CrB-type NiB, r2SCAN structure, axes a < c < b
functional: DFT (PBEsol)
ρλ along the a axis at constant λ: 14.9 ×10⁻¹⁶ Ω m²
ρ₀λ product along b (constant mean free path approximation): 11.0 ×10⁻¹⁶ Ω m²
ρ₀λ product along c (constant mean free path approximation): 8.71 ×10⁻¹⁶ Ω m²
ρ×λ figure of merit (constant mean free path, from the isotropic average of the conductivity tensor): 11.0 ×10⁻¹⁶ Ω m²